1. Al0.75Sc0.25N:La (12.5 cat%), layered hexagonal structure with the layers fixed flat, cell and ions relaxed to zero stress, single Al30Sc12La6N48 SQS cell: DFT (LDA) (remark: not checked against measurements) energy difference from the wurtzite phase, E − E_wurtzite 115.4 meV per formula unit
2. clean (10-10) surface of AlN, etch step *NH2 + *NH → *N + NH3(g) (NH3 forming from NH2 and a neighbouring NH; once the site has reacted with 3 HF), 0.93 nm² slab cell: r2SCAN+rVV10 (remark: not checked against measurements; the initial surface may have a lower form) activation energy E_a 3.11 eV, transition-state energy relative to the adsorbed products 0.31 eV
3. the reaction CH2C(CH2)CH2O* → CH2C(CH)CH2O* + H* on Ru(10-15): harmonic transition-state theory on r2SCAN+rVV10//rev-vdW-DF2 (remark: the same calculation in rev-vdW-DF2 missed its lab check on barriers) log₁₀ of the forward rate constant k_f (s⁻¹) at 200 °C 8.1, log₁₀ of the forward rate constant k_f (s⁻¹) at 300 °C 8.9, log₁₀ of the forward rate constant k_f (s⁻¹) at 400 °C 9.5, base-10 logarithm of the per-site reverse rate constant in s⁻¹ at 300 °C and unit coverages 6.3
4. isolated Se⁰–Re⁰ atom pair, vs. E_cm, classical scattering on the repulsive part of V(r), lowest state found: scalar-relativistic Hartree-Fock (remark: not checked against measurements) σ_m at 100 eV 4.92 Å², σ_m at 300 eV 3.13 Å², σ_m at 1000 eV 1.75 Å², σ_m at 3000 eV 0.975 Å²
5. the aqueous oxidation of the Ge-Si bond of Ge(SiH3)(OH)2-SiH3 (a cluster model of SiGe) by H2O2 with H3O⁺, 3 further explicit waters, etchant at 1 mol/L, its parts already together, multistep oxidation: r2SCAN-D4/SMD//B3LYP-D4 (remark: this method missed its lab check; in ωB97M-V/SMD it lies below a neighboring minimum, so is no barrier from that side) ΔG(separated reactants → TS1) for Si-O formation with 2 H transfers at 25 °C 56.3 kJ/mol
6. alpha-GeTe [R3m], interstitial Au: DD-RSH-CAM + a hydrogenic model with r2SCAN's band mass (remark: a lower state may be missing; spin-orbit coupling matters here, and is left out; less sure for a partly filled d or f shell; this method missed its lab check) (+/0) level relative to the valence band maximum 0.55 eV, (+/0) level's depth below the conduction band minimum 0.00 eV
7. (111) surface of TiN with a full oxygen overlayer where the next nitrogen layer would lie and hydrogen on every third oxygen atom, Cl atom (bonded to Mo, and to Ti of the surface; Cl-Mo 2.61 Å, Cl-surface Ti 2.39 Å) of intact adsorbed MoOCl4, surface coverage 1.08 nm⁻²: PBEsol ΔSCF on r2SCAN+rVV10 geometries (remark: its lab check passed, but had no case like this; an idealized termination; a bond of the surface opens) Cl 2p3/2 XPS peak position on a Fermi-referenced binding-energy scale calibrated with one measured line 198.58 eV
8. rutile-type TiO2 with 1 In and 1 P substituted on the Ti sublattice per 8-formula-unit cell, most stable ordering identified (Cm), optimized at zero stress, undistorted rutile axes labeled so that a ≤ b: PBEsol on r2SCAN+rVV10 geometries (remark: not checked against measurements) mean Born dynamical charge of indium in the a direction 3.64 e, ⟨Z*_bb⟩ of In 3.64 e, mean Born effective charge Z*_cc of In 4.12 e, mean Born dynamical charge of oxygen in the a direction -2.59 e, ⟨Z*_bb⟩ of O -2.59 e, mean Born effective charge Z*_cc of O -3.26 e
9. pristine (-111) facet of m-HfO2, Cl atom (bonded to Mo, and to Hf of the surface; one of 2 alike) of intact adsorbed MoO2Cl2, surface coverage 0.76 nm⁻²: PBEsol ΔSCF on r2SCAN+rVV10 geometries (remark: its lab check passed, but had no case like this) Cl 2p3/2 BE (vs. E_vac of the adsorbate-free surface, one-point calibration to experiment) 203.93 eV
10. gas-phase dissociative electron attachment e⁻ + CpH → C5H5 (SMILES [C]1=CCC=C1) + H⁻, parent molecule: cyclopentadiene: PBE0-D3(BJ)//ωB97X-D3(BJ) (remark: not checked against measurements) 0 K thermochemical threshold energy 4.21 eV
11. HexSH adsorbed on amorphous SiO2 with 2.1 OSiMe3 and 2.1 OH per nm², adsorbed as the whole molecule, 0.69 per square nanometre: RPBE-D3//r2SCAN+rVV10 (remark: not checked against measurements; one small patch, and a learned potential made the glass; the surface is metastable, as it has a lower form) adsorption energy E_ads (negative = exothermic) -0.62 eV
12. Σ75 (7-51)[11-2] symmetric tilt grain boundary in diamond-cubic C: DFT-PBEsol (remark: from thin grains and few k-points, so it can be tenths of an eV off; the cell has a built-in field) highest occupied level minus bulk valence band maximum -0.16 eV, energy of the lowest empty state relative to the bulk conduction-band edge 0.13 eV
13. amorphous In-Ga-Zn-O (In:Ga:Zn = 2:2:1), Ga atom (bonded to 4 O at 1.81 to 1.89 Å) (the higher in coupling of 2 such), defect-free, melt-quenched sample 6: DFT-r2SCAN (remark: such values missed their lab check; a learned potential made the glass) ⁷¹Ga quadrupolar coupling constant C_Q 21.3 MHz, quadrupolar asymmetry 0.41
14. an O vacancy with added 2 F near the interface of amorphous HfO2 on amorphous In2O3, 0.6 Å into the amorphous In2O3 from interface 1: DFT-r2SCAN (remark: one site in one model; shallow levels aren't counted) thermodynamically stable charge state with E_F at the valence band maximum of amorphous In2O3 1 e, q at E_F = E_CBM of amorphous In2O3 0.00 e
15. O-vacancy defect near the SiO2–4H-SiC(1-100) interface, 1.2 Å from interface 2 in a-SiO2, coordinated by 2 Si: DFT-HSE06 (remark: one site in one model; a metastable level; the defect moves or rebonds away from this site; this method missed its lab check) defect level (-1/-2) above E_V of a-SiO2 4.86 eV, thermodynamic transition level (-1/-2), energy below the conduction band minimum of amorphous SiO2 2.61 eV
16. Pca2₁ HfO2 with Zr on 50% of cation sites, the dopants filling neighbouring cation planes one after another along b, σ = 0, Hf16Zr16O64 cell, uniform +P → tetragonal → −P switching: DFT (LDA) (remark: not checked against measurements) switching barrier E_b 57.3 meV per formula unit, reaction energy of polarization switching, E_final − E_initial, without dopant rearrangement 0.0 meV per formula unit, half the switched polarization along c 56.5 μC/cm2
17. amorphous InGaZnO4 (cooled at 3 K/ps), Zn atom (neighbours O at 1.87, 1.87 and 2.08 Å; nearest metal Zn at 2.92 Å; 2.12 Å from the defect) at an O vacancy (charge +1; the missing O was bonded to 1 Ga and 2 Zn; nearest metals Ga at 1.8 Å, Zn at 2.1 Å, Zn at 2.1 Å, Zn at 3.2 Å and Zn at 3.5 Å): HSE06 on r2SCAN geometries (remark: not checked against measurements; a learned potential made the glass; the isotropic part lacks core polarization; this form is never the stable one in HSE06) isotropic ⁶⁷Zn hyperfine coupling constant -2.5 MHz, ⁶⁷Zn HFC tensor principal value of least magnitude -1.9 MHz, intermediate-magnitude principal component of the zinc-67 hyperfine interaction 2.4 MHz, largest-magnitude principal value of the ⁶⁷Zn hyperfine tensor -7.9 MHz
18. wurtzite beryllia, beryllium-site indium, q = +1, defect density 1×10²⁰ cm⁻³, RTA at 300 K, without phonon-carrier scattering: r2SCAN + T-matrix and Boltzmann transport (remark: this method missed its lab check on dopants that give free carriers; the defect's scattering is probably a little low) frequency below which phonons contribute 50% of κ_L 11 THz, cutoff phonon mean free path for 50% accumulation of κ_lat 38 nm
19. NiSi [Pnma], Zr on Si's site: DFT-r2SCAN (remark: not checked against measurements) E_f − E_f,min for Zr sites, Ni-rich limit bounded by zero native defect formation energy 0.00 eV, E_f − E_f,min for Zr sites, Si-rich limit bounded by zero native defect formation energy 1.34 eV, formation energy relative to the most stable Zr site, at the midpoint of the chemical potential range 0.00 eV
20. clean (111) surface of copper, reaction imidazole → N2C3H3* + H* (by N-H scission), 0.88 nm² slab cell, gas phase at 10 Pa: transition-state theory on rev-vdW-DF2//r2SCAN+rVV10 (remark: this method missed its lab check on sticking probabilities; assumes that the H is carried off; with estimated vibrations) log10 of the site-normalized net reaction rate in s⁻¹ at 150 °C, with competing channels neglected -4.9, log10 of the site-normalized net reaction rate in s⁻¹ at 250 °C, with competing channels neglected -3.9, log10 of the site-normalized net reaction rate in s⁻¹ at 350 °C, with competing channels neglected -3.2, log10 of the site-normalized net reaction rate in s⁻¹ at 450 °C, with competing channels neglected -2.7
21. ZrN (zirconium mononitride) [Fm-3m], fluorine trapped by the nitrogen vacancy, F adjacent to 6 Zr, relative to the defect-free crystal and gas-phase F2, pure N as reservoir for the removed N: r2SCAN+rVV10 on rescaled r2SCAN geometries (remark: not checked against measurements) E_sol (no ZPE) 0.36 eV, solution energy E_sol with r²SCAN ZPE 0.37 eV
22. perovskite cell of 8 BaTiO3 units with 6 of its titanium atoms replaced by hafnium, single quasirandom supercell, fully relaxed at zero pressure, P4mm phase, pseudocubic lattice parameters a ≤ b ≤ c: r2SCAN+rVV10 (remark: not checked against measurements) unit cell parameter a 4.115 Å, b-axis length 4.115 Å, c 4.156 Å, volume per formula unit 70.38 Å^3, average cation–anion–cation bond angle between linked octahedra 178.0 °
23. beta-gallium(III) oxide [C2/m], complex formed by oxygen-site chlorine and oxygen-site nitrogen, ground-state structure at each charge state q: DFT-r2SCAN (remark: the pair may not be bound; not checked against measurements) lowest eigenvalue of the elastic dipole tensor in charge state +2, with the Fermi level at the VBM (positive for lattice expansion) 10.3 eV, elastic dipole P_mid (intermediate eigenvalue, positive for outward expansion of the crystal), charge +2, E_F = VBM 18.3 eV, highest elastic dipole principal value for the defect with charge +2, Fermi level at the top of the valence band (expansion positive) 18.8 eV
24. oxygen vacancy (V_O) close to the interface between amorphous HfO2 and amorphous InGaZnO4, 5.7 Å into the amorphous HfO2 from interface 1, total charge +2, reaction: H in the O vacancy + H on a nearby anion → the vacancy + H2: DFT-r2SCAN (remark: one path at one site in one model; the reactants have a lower arrangement; the products have a lower arrangement; only H's modes are counted; not checked against measurements) zero-point vibrational energy (ZPVE) correction to the forward barrier height, with H -0.127 eV, ZPE correction to E_a,fwd with D in place of H -0.090 eV, ZPE correction to the reverse activation energy (H) -0.069 eV, zero-point energy correction to the reverse barrier for deuterium -0.049 eV, zero-point vibrational energy (ZPVE) correction to the energy of reaction, with H -0.058 eV, ZPE correction to the reaction energy (D) -0.041 eV
25. interstitial H near the interface of Si3N4 with Al0.25Ga0.75N of either polarity, 1.4 Å into the amorphous Si3N4 from interface 1, the metal face, (0001), of Al0.25Ga0.75N against Si3N4, bonded to 1 N at charge +1, bonded to 1 Si at charge -1: DFT-HSE06 (remark: one site in one model) spin-only total magnetic moment of the supercell, charge state +1 0.00 Bohr magnetons, nearest-neighbor distance of the H atom, to N, charge state +1 1.022 Å, net atomic charge on the H atom from IAO population analysis, charge state +1 0.31 e
26. Ir(cod)Cp adsorbed on Ir(111), cod: 1,5-cyclooctadiene: rev-vdW-DF2 (remark: this method missed its lab check on binding energies) harmonic free energy of adsorption at 10 Pa and 200 °C 0.12 eV, harmonic free energy of adsorption at 10 Pa and 300 °C 0.41 eV, harmonic free energy of adsorption at 10 Pa and 400 °C 0.70 eV
27. otherwise H-covered 4H-SiC(0001), reaction C2H4(g) → C2H4* (addition to dangling bonds; one C atom bonds to the bare site) at a bare Si atom, a neighbouring Si bears H, 0.98 nm² cell: HSE06-D3(BJ)//r2SCAN+rVV10 (remark: not checked against measurements) E_ads of the unreacted molecule (negative = bound) -0.26 eV, reaction energy relative to the separated reactants -1.17 eV
28. interstitial H near the interface of GeO2 on Ge(001), 6.3 Å into the Ge from interface 1, bonded to 2 Ge at charge +1, bonded to 1 Ge at charge -1: HISS (remark: one site in one model; shallow levels aren't counted; its depth differs with its charge) equilibrium trap charge state with E_F at E_v of Ge 1 e, stable defect charge at the n-type limit of the Ge gap (E_F = E_CBM) -1 e
29. orthorhombic tantalum(V) nitride, tantalum-site germanium, 8f Wyckoff site, 6 N neighbours, mean distance 2.09 Å: DFT-r2SCAN N_unpaired (q = +3) 0.0, N_unpaired (q = +2) 1, N_unpaired (q = +1) 0.0, N_unpaired (q = -1) 0.0
30. CuAl2-type AgIn2, r²SCAN geometry: PBEsol + Boltzmann transport with a constant relaxation time (remark: the same calculation in r2SCAN missed its lab check on Hall coefficients for a constant mean free path; the mean Hall coefficient's sign depends on the scattering that is assumed) ordinary Hall coefficient for B ∥ a and ω_cτ ≪ 1 at 295 K (R_H < 0 for electrons) -0.445 ×10⁻¹⁰ m³/C, ordinary part of the weak-field Hall coefficient at 295 K for H//c (R_H < 0 if electron-like) -1.13 ×10⁻¹⁰ m³/C, ordinary ⟨R_H⟩ (295 K, B → 0, orientation average) -0.672 ×10⁻¹⁰ m³/C
31. the reaction Ni(CH2CHCH2)(Cp)* → Ni(CH2CHCH2)* + (Cp)* on Al/Ni-terminated NiAl(110) precovered with 2.1 CH2CHCH2 per nm², 0.94 nm² cell: rev-vdW-DF2 (remark: this method missed its lab check on clean surfaces' barriers; a lower path may have been missed; DFT didn't follow the whole path) E_a from the adsorbed reactant 1.11 eV, transition-state energy referenced to the vapor-phase reactant 0.40 eV
32. the gas-phase dissociative ionization e⁻ + SiF(NH2)3 → SiF(NH2)2 + NH2⁺ + 2 e⁻: CCSD(T)//ωB97X-D3(BJ) (remark: not checked against measurements) 0 K thermochemical threshold energy 16.05 eV